We ran r2SCAN on HSE06 geometries on a W substitutional in diamond (C) (charge -1, spin 1/2, about D2d symmetry, nucleus: C with 4 C at 1.52 to 1.54 Å, 5.06 Å from the atom with the most spin, mean of 4 alike) (remark: in a test radical the isotropic part was over 25% off the all-electron value) and found that its isotropic ¹³C hyperfine coupling a is 3.98 MHz and its axial ¹³C hyperfine coupling b (A∥ = a + 2b) is 0.16 MHz.

When substitutional B on the Si site complexed with substitutional Ga on the Si site in 4H-CSi (P63mc, hexagonal) (4H polytype, charge -1, spin 1/2, on the hexagonal site of Si and the hexagonal site of Si, about C1 symmetry, nucleus: C with 1 B at 1.82 Å and 3 Si at 1.88 to 1.89 Å, 2.72 Å from the atom with the most spin) is calculated with DFT-HSE06, the isotropic ¹³C hyperfine coupling a is 43.9 MHz, the axial ¹³C hyperfine coupling b (A∥ = a + 2b) is 11.5 MHz, the net spin on the atom (in its Voronoi cell) is 0.112 electrons, the net s spin on the atom (in its PAW sphere) is 0.008 electrons and the net p spin on the atom (in its PAW sphere) is 0.065 electrons.